DFT results

At the ωB97M-V//ωB97X-D3(BJ) level, the gas-phase dissociation ReOF3⁺ → ReOF2⁺ + F (remark: not checked against measurements; a ground state's spin is unsure) shows a dissociation energy at 0 K of 3.99 eV.

According to HSE06 hybrid DFT, interstitial P in HfSiO4 in I41/amd (with the pure elements as reservoirs) (remark: a lower state may be missing; an unsure finite-size correction; not checked against measurements) has a formation energy with Fermi level at valence band top (charge +5) of -9.72 eV.

At the PBEsol ΔSCF on r2SCAN geometries level, a complex of In-site Hf and a Zn-on-Ga antisite defect in monoclinic ZnGaInO4 in P2/m (Ga and Zn ordered in rows, charge 0, on the In site with 6 O at 2.17 to 2.23 Å, atom: Zn with 5 O at 1.99 to 2.15 Å, part of the defect) (remark: such values missed their lab check, which had only other elements) shows a core-level Zn 2p binding-energy shift (relative to the perfect crystal) of -0.26 eV.

At the PBEsol on r2SCAN+rVV10 geometries level, a rutile-based superlattice of TiO2 and SnO2 layered parallel to the (001) plane (1 and 1 cation planes in turn, stress-free, space group Cmm2, the ideal rutile cell's axes a ≤ b) (remark: not checked against measurements) shows a mean Born effective charge of O along a of -2.50 e, a mean Born effective charge of O along b of -2.50 e and a mean Born effective charge of O along c of -2.86 e.

At the DFT (PBEsol) level, wz-AlN:Be,Hf with 12.5% Be and 12.5% Hf as percentages of all cation sites (0 GPa, Al36Be6Hf6N48 quasirandom supercell, single configuration) (remark: not checked against measurements) shows a lattice constant a of 3.160 Å and a lattice constant c of 4.906 Å.

According to PBE0-D3(BJ)//ωB97X-D3(BJ), the gas-phase dissociative ionization e⁻ + SiMe(NHMe) → Si(NHMe) + CH3⁺ + 2 e⁻ (remark: not checked against measurements) has a thermochemical threshold energy at 0 K of 13.01 eV.

At the r2SCAN+rVV10 on rescaled rev-vdW-DF2 geometries level, substitutional As at the Si site 0.6 Å below the Co/Si-terminated CoSi(100) surface (remark: the same calculation in rev-vdW-DF2 missed its lab check on pure metals; the slab may have a lower magnetic state) shows a segregation energy (from the like site 4.4 Å deep, negative if this site is favored) of -0.93 eV.

According to optB88-vdW//rev-vdW-DF2, Ru(CH2C(CH)CH2)(CO)3 adsorbed on Ru(0001) precovered with 12.6 O per nm² (surface cell area 1.59 nm²) (remark: the same calculation in rev-vdW-DF2 missed its lab check on clean surfaces) has a formation energy (against Ru(s), CH4(g), H2O(g) and H2(g)) of 10.47 eV.

At the CCSD(T)//PBE0-D3(BJ) level, the gas-phase reaction AlBr → Al + Br (remark: not checked against measurements) shows a bond dissociation enthalpy at 298 K of 432.3 kJ/mol.

According to PBEsol ΔSCF on HSE06 geometries, an O atom (bonded to 1 Si at 1.62 Å and 1 Hf at 2.03 Å with an angle of 124°; 2.9 Å from the defect's centre; 0.8 Å into the amorphous HfO2 from the SiO2/HfO2 interface nearest the channel's upper face) at an O vacancy (charge 0; 1.6 Å into the amorphous SiO2 from the SiO2/HfO2 interface nearest the channel's upper face) in a stack of film of HfO2 on SiO2-covered Si(110) (remark: atoms' shifts narrowly missed their lab check; one small model of the interface) has a core-level O 1s binding-energy shift (relative to the same atom without the defect) of 0.10 eV, an initial-state part of the O 1s shift (relative to the same atom without the defect) of 0.17 eV and a final-state (screening) part of the O 1s shift (relative to the same atom without the defect) of -0.07 eV.

According to r2SCAN+rVV10, a free-standing (001) film of 6 cation layers cut from polar orthorhombic (Pca21) Hf0.5Zr0.5O2 (polar axis c, Hf and Zr in alternate planes, 1×2 cell, with 2 × (OH⁻ added on the positive face and H⁺ added on the negative face), doped with 1 Ge for Hf per 53 Å² cell, dopants in the outermost cation layer at the polarization's negative face) (remark: not checked against measurements; includes a lasting rearrangement of the host; sensitive to the arrangement of H) has a change on doping in the vacuum-level step (polarization's positive face minus polarization's negative face) of -1.29 eV.

At the scalar-relativistic Hartree-Fock level, a pair of neutral W and Ir atoms in vacuum (zero of energy at infinitely separated atoms, lowest electronic state obtained) (remark: not checked against measurements; lacks spin-orbit coupling, which matters here) shows an interaction energy (1.1 Å apart) of 175.6 eV, an interaction energy (1.2 Å apart) of 107.7 eV, an interaction energy (1.3 Å apart) of 65.80 eV, an interaction energy (1.4 Å apart) of 39.93 eV, an interaction energy (1.5 Å apart) of 24.10 eV and an interaction energy (1.6 Å apart) of 14.47 eV.

At the RPBE//r2SCAN+rVV10 level, the reaction Cl(g) → Cl(surface) on GaAs(110) slab, initially bare, with Cl surface coverage of 11.8 atoms per square nanometre (1.35 nm² surface cell) (remark: r2SCAN+rVV10 missed its lab check on metals; a rebuilt layer, which a real surface needn't reach) shows a mean reaction energy (from zero up to this coverage) of -2.54 eV.

At the HSE06-D3(BJ)//r2SCAN+rVV10 level, (cyclopentadienyl)tris(dimethylamido)zirconium adsorbed on a-SiO2 with a surface OH coverage of 4.1 per nm² (1.45 nm² supercell) (remark: not checked against measurements; one patch of a glass that a learned potential made; the slab has a lower form) shows a molecular adsorption energy (negative if bound) of -1.38 eV.

According to RPBE//rev-vdW-DF2, H2_ad → 2 H_ad on Mo(110) (remark: it probably has a faster way to split) has an activation barrier from the adsorbed reactant of 0.07 eV and an energy of the transition state relative to the gas-phase reactant of -0.14 eV.

At the ωB97M-V/SMD//B3LYP-D4 level, the third transition state in the aqueous cleavage of the Si-O bond of Si(OH)3-OCH3 (a cluster model of deposited SiO2) by HF (3 further explicit waters, etchant at 1 mol/L, associative path; at this point: Si-O breaks) shows a Si-O Wiberg bond order (bond to the leaving group) of 0.24, an intrinsic atomic orbital charge on the central Si of 1.95 e and an intrinsic atomic orbital charge on the leaving O of -0.59 e.

According to r2SCAN meta-GGA, the recoil ejection of Br from the surface of H-terminated Si(111) (initially one H per surface Si) with 5.2 H atoms per nm² replaced by Br (T = 0 K, cell area A = 1.15 nm², outward recoil ⊥ surface, outermost Br bound to 1 surface Si) has a length of its Br-Si bond to the surface (before the kick) of 2.24 Å and a Bader charge of the kicked Br (before the kick) of -0.65 e.

According to LAK on r2SCAN geometries, a Ga atom (bonded to 4 O at 1.85 to 1.88 Å) in a-InGaZnO (In:Ga:Zn = 5:1:6) (defect-free, melt-quenched sample 3) (remark: such values missed their lab check; a learned potential made the glass) has a quadrupole coupling C_Q of ⁷¹Ga of -11.0 MHz.

According to r2SCAN meta-GGA, a Ga atom (bonded to 5 O; 3.77 Å from the defect) at interstitial H (charge -1; as a hydroxyl; nearest metals Ga at 2.0 Å, Ga at 2.5 Å, Ga at 2.5 Å, Ga at 3.1 Å and Ga at 3.7 Å) in amorphous form of Ga2O3 (remark: not checked against measurements; a learned potential made the glass; metals trap two of the electrons, and in HSE06 such forms are almost never as stable as charge +1; without the cell's charged background, about 0.2 eV higher per unit of positive charge; with the core hole its sign may differ) has an initial-state Ga 1s binding-energy shift (relative to its element's mean in the defect-free film) of -0.19 eV and an initial-state Ga 1s binding-energy shift (relative to the same atom without the defect) of 0.05 eV.

According to scalar-relativistic LDA, a pair of neutral Fe and As atoms in vacuum (zero of energy at infinitely separated atoms, lowest electronic state obtained) (remark: not checked against measurements) has an interaction energy (2 Å apart) of -3.372 eV.

According to ωB97M-V/C-PCM//B3LYP-D4, the aqueous reaction HF + GeH2(SiH3)2 → GeHF(SiH3)2 + H2 (undissociated molecules at 1 mol/L in pure water, no explicit solvent) (remark: checked against only a few measurements) has a Gibbs energy of reaction at 25 °C of -22.3 kJ/mol.

According to r2SCAN-D4//ωB97X-D3(BJ), the gas-phase DEA reaction TiF2Cl2 + e⁻ → TiF2Cl + Cl⁻ (remark: not checked against measurements) has a thermochemical threshold energy at 0 K of 0.71 eV.

According to r2SCAN meta-GGA, trigonal Cu3P in P-3m1 (r2SCAN lattice parameters and atomic positions) (remark: the lattice has imaginary phonons at 295 K in one or more functionals) has a product ρλ of resistivity and mean free path (constant mean free path, along a) of 12.6 ×10⁻¹⁶ Ω m², a product ρλ of resistivity and mean free path (constant mean free path, along c) of 17.0 ×10⁻¹⁶ Ω m² and a product ρλ of resistivity and mean free path (constant mean free path, from the conductivity's mean over directions) of 13.8 ×10⁻¹⁶ Ω m².

According to r2SCAN meta-GGA, an O atom (bonded to 1 Ga and 3 Zn; 3.51 Å from the defect) at an O vacancy holding one H (charge -1; as H on metal; the missing O was bonded to 3 Ga; nearest metals Ga at 1.8 Å, Ga at 2.0 Å, Ga at 2.3 Å, In at 2.8 Å and Ga at 2.9 Å) in a-InGaZnO (In:Ga:Zn = 1:4:1) (remark: not checked against measurements; a learned potential made the glass; metals trap two of the electrons, and in HSE06 such forms are almost never as stable as charge +1; includes a lasting rearrangement of the glass; without the cell's charged background, about 0.2 eV higher per unit of positive charge; with the core hole its sign may differ) has an initial-state O 1s binding-energy shift (relative to its element's mean in the defect-free film) of -0.07 eV and an initial-state O 1s binding-energy shift (relative to the same atom without the defect) of -0.10 eV.

At the HSE06 hybrid DFT level, a near-interface Ga dangling bond with three N back-bonds at SiO2/GaN(1-100) (located in GaN, interface 1 at a distance of 0.6 Å) (remark: one site in one model; one charge is only metastable; this method failed its lab check on Si and SiC) shows a transition level above valence band of GaN (0/-1) of 3.74 eV, a transition level below conduction band of GaN (0/-1) of -0.53 eV, a transition level above valence band of amorphous SiO2 (0/-1) of 4.63 eV and a transition level below conduction band of amorphous SiO2 (0/-1) of 2.84 eV.

At the r2SCAN+rVV10 with PBEsol's Born charges and ε∞ level, rocksalt MgO with 1 Mg replaced by Be in a supercell of 16 formula units ((111) film clamped to the lattice of NbN, space group Cm, pseudocubic axes a ≤ b ≤ c, single domain at 0 K and fixed strain) (remark: this method missed its lab check; r2SCAN+rVV10 misses the rise in permittivity seen in real (Be,Mg)O films) shows a mean static permittivity of 12.8, a static permittivity normal to the film of 12.3, a static permittivity along a of 12.2, a static permittivity along b of 13.0 and a static permittivity along c of 13.0.

At the PBE0-D3(BJ)//ωB97X-D3(BJ) level, ion-pair production in the gas phase (e + C2F5CN → CF3CFCN⁺ + F⁻ + e) (parent molecule: pentafluoropropionitrile) (remark: not checked against measurements) shows a thermochemical threshold energy at 0 K of 11.41 eV.

At the r2SCAN+rVV10 level, one CO molecule in OSG (SiCOH) with two methyl groups per three Si atoms (modeled as Si27C18O45H54) (guest at the saddle point, in the migration bottleneck of one glass model, centred 1.38 Å from the nearest atom before gas insertion, tightest contact O to H 2.39 Å) (remark: the glass is a bond-switching model; one of the path's saddles is unconfirmed, so the barrier may be too low) shows a Bader charge of the molecule of -0.01 e, a bond length in the molecule of 1.136 Å, a largest displacement of an atom of the glass of 1.44 Å and a strain energy of the glass of 0.29 eV.

At the DFT-LDA level, an anatase cell of 16 TiO2 units with scandium replacing 1 of the titanium atoms and 1 H in the interstices (lowest arrangement found, stress-free, space group Pm, the ideal anatase cell's axes a ≤ b, single domain at 0 K and fixed strain) (remark: the same calculation in r2SCAN+rVV10 missed its lab check) shows a permittivity between fields of ±1 MV/cm (along a) of 53.4, a polarization induced by 1 MV/cm (along a, in the stiffer sense) of 4.63 μC/cm², an energy density stored at 1 MV/cm (along a, in the stiffer sense) of 2.30 J/cm³, a polarization induced by 1 MV/cm (along a, in the softer sense) of 4.65 μC/cm² and an energy density stored at 1 MV/cm (along a, in the softer sense) of 2.32 J/cm³.

According to HSE06 hybrid DFT, Pt_Mo–H_ad defect pair in a free-standing trigonal-prismatic (2H) MoS2 monolayer (remark: such sites, shapes and spins missed their lab check) has a distance from the Pt atom to its nearest neighbour, S (charge 0) of 2.31 Å, a Bader charge of the Pt atom (charge 0) of 0.21 e, a distance from the H atom to its nearest neighbour, S (charge 0) of 1.35 Å, a height of the H atom above the sheet's outer atomic plane (charge 0) of 1.14 Å, a Bader charge of the H atom (charge 0) of 0.00 e and a net spin moment (charge -1) of 0.0 μB.

According to HSE06 hybrid DFT, an O vacancy defect in m-ZrO2 (O site with 3 Zr ligands, mean bond length 2.09 Å, net spin moment 1 μB when the charge is +1 and 0 μB when it is 0, metastable geometry at charge 0) (remark: such values missed their lab check) has a relaxation energy (charge +1, from the geometry of charge 0) of 0.94 eV, a Huang Rhys factor (charge +1, from the geometry of charge 0) of 24, an effective phonon energy (charge +1, along the +1/0 configuration coordinate) of 33 meV, a relaxation energy (charge 0, from the geometry of charge +1) of 0.86 eV, a Huang Rhys factor (charge 0, from the geometry of charge +1) of 22 and an effective phonon energy (charge 0, along the +1/0 configuration coordinate) of 30 meV.

At the ωB97X-D3(BJ) level, an intermediate species in the vapor-phase ligand exchange of WOCl4 with AlH3 producing WH(O)Cl3 and AlH2Cl (singlet spin state, old bonds retained alongside the new) shows an entropy at 298 K and 1 bar relative to the separated reactants of -146.7 J/(mol K), a W-Al distance (additional bond between the two reactants) of 3.09 Å, a W-Al Mayer bond order (additional bond between the two reactants) of 0.19 and a total Hirshfeld charge on the first reactant's atoms of 0.11 e.